{"formula": "Fe3CoNi", "sg": "R3m", "case": "(11-20) facet, film thickness 4.9 Å", "xc": "DFT-r2SCAN", "remark": "not the ground state", "density of electronic states g(E) within roughly 0.2 eV on either side of the Fermi level [states/eV per atom]": 0.763, "spin polarization near the Fermi level [%]": -60.64, "highest spin magnetic moment among all atomic sites [Bohr magnetons]": 3.160}